Computed values

Calculations on Ge$_{3}$Te$_{4}$(110) surface (C2/m, #12) (11.4 Å film) with HSE06 hybrid DFT (remark: doubtful: it includes the strain energy of another functional's geometry) yield a surface energy of 0.11 J/m².
Calculations on the (110) surface plane of Sc-Rh-Au compound Sc$_{5}$RhAu$_{4}$ (P4/mmm, #123) (7.0 Å film) with GGA-PBEsol yield a surface energy of 1.30 J/m².
With HSEsol, we obtain for the (11-20) surface plane of Au-Zn compound Au$_{3}$Zn (P-6m2, #187) (5.8 Å film) (remark: doubtful: it includes the strain energy of another functional's geometry) a surface energy of 1.10 J/m².
Calculations on the (110) surface plane of W-Ag compound W$_{5}$Ag$_{2}$ (C2/m, #12) (8.7 Å film) with HSE06 hybrid DFT (remark: doubtful: it includes the strain energy of another functional's geometry) yield a surface energy of 2.90 J/m².
With DFT-LDA, we obtain for ordered Ni$_{2}$Ge$_{0.5}$Si$_{0.5}$(100) surface (Pmn2$_{1}$, #31) (7.5 Å film) (remark: doubtful: it includes the strain energy of another functional's geometry) a surface energy of 2.32 J/m².
With optB88-vdW, we obtain for the (110) surface plane of Hf-Ru-Cu compound Hf$_{3}$RuCu$_{2}$ (P4/mmm, #123) (9.1 Å film) (remark: doubtful: it includes the strain energy of another functional's geometry) a surface energy of 1.98 J/m².
With r2SCAN-L, we obtain for the (001) surface of BaPdZn2 (Cmcm) (11.3 Å film) (remark: doubtful: it includes the strain energy of another functional's geometry) a surface energy of 0.66 J/m².
Calculations on the (010) surface plane of KAuSe (potassium gold selenide) (Cmcm, #63) (8.1 Å film) with WC yield a surface energy of 0.24 J/m².
With SevenNet-0 (machine-learned potential), we obtain for the (11-20) surface plane of Sc-Hf-Pd compound Sc$_{3}$HfPd$_{4}$ (R-3m, #166) (9.3 Å film) a surface energy of 0.99 J/m².
Calculations on the (110) surface of NbV4Fe5 (P4/mmm) (4.0 Å film) with PET-OMat-S (machine-learned potential) yield a surface energy of 2.49 J/m².
With PBEsol+D3(BJ), we obtain for AsTe$_{2}$(10-11) surface (P-3m1, #164) (15.0 Å film) (remark: doubtful: it includes the strain energy of another functional's geometry) a surface energy of 0.80 J/m².
Calculations on the (10-10) surface plane of Mg$_{3}$Y$_{3}$PtSi$_{2}$ (magnesium yttrium platinum silicide) (P-62m, #189) (18.6 Å film) with DFT-LDA (remark: doubtful: it includes the strain energy of another functional's geometry) yield a surface energy of 1.54 J/m².
With r2SCAN+SOC, we obtain for the (100) surface of Ag5Sn (C2/m) (9.5 Å film) (remark: doubtful: it includes the strain energy of another functional's geometry) a surface energy of 0.76 J/m².
Calculations on the (110) surface plane of Au-Ag compound Au$_{3}$Ag$_{2}$ (P4/m, #83) (18.0 Å film) with DFT-LDA (remark: doubtful: it includes the strain energy of another functional's geometry) yield a surface energy of 1.77 J/m².
Calculations on the (10-10) surface plane of Sc-Rh-In-Sn compound Sc$_{3}$RhIn$_{3}$Sn$_{2}$ (P-62m, #189) (12.7 Å film) with GGA-PBEsol yield a surface energy of 0.91 J/m².
Calculations on the (010) surface plane of Y-Pd-Au-Al compound Y$_{2}$PdAuAl$_{4}$ (Amm2, #38) (10.9 Å film) with r2SCAN meta-GGA yield a surface energy of 1.52 J/m².
With MACE-MPA-0 (machine-learned potential), we obtain for the (10-10) surface plane of Ti$_{6}$In$_{2}$O (titanium indium oxide) (P-3m1, #164) (10.2 Å film) a surface energy of 1.44 J/m².
With r2SCAN+rVV10, we obtain for the (100) surface plane of Mn-Hg compound Mn$_{2}$Hg$_{5}$ (P4/mbm, #127) (4.9 Å film) (remark: doubtful: it includes the strain energy of another functional's geometry) a surface energy of 0.77 J/m².
Calculations on B11 TiAg(101) surface (5.4 Å film) with MACE-MPA-0 (machine-learned potential) yield a surface energy of 1.39 J/m².
With r2SCAN+SOC, we obtain for the (010) surface plane of Ba$_{3}$Zn$_{4}$Ge$_{2}$ (barium zinc germanide) (C2/m, #12) (8.8 Å film) (remark: doubtful: it includes the strain energy of another functional's geometry) a surface energy of 0.73 J/m².
Calculations on the (110) surface plane of Zr-Ru-Rh-Ga compound ZrRuRhGa (F-43m, #216) (11.0 Å film) with rev-vdW-DF2 (remark: doubtful: it includes the strain energy of another functional's geometry) yield a surface energy of 2.23 J/m².
With GGA-PBEsol, we obtain for the (010) surface plane of Y-Ni-Ga compound YNiGa (Pnma, #62) (8.5 Å film) a surface energy of 1.55 J/m².
Calculations on ZrNbCGe(11-20) surface (P-3m1, #164) (8.1 Å film) with GGA-PBEsol yield a surface energy of 2.38 J/m².
With GGA-PBEsol, we obtain for the (001) surface plane of Zr-Nb-Mo compound ZrNb$_{2}$Mo$_{2}$ (Cmcm, #63) (7.0 Å film) a surface energy of 2.45 J/m².